DFT results

amorphous InGaZnO₄ cooled from the melt at 270 K/ps, O atom (bonded to 3 In and 1 Ga at 2.11 to 2.17 Å), no defects, quench #4 by LAK on r2SCAN geometries (remark: such values missed their lab check; a learned potential made the glass) → quadrupole coupling C_Q of ¹⁷O -1.28 MHz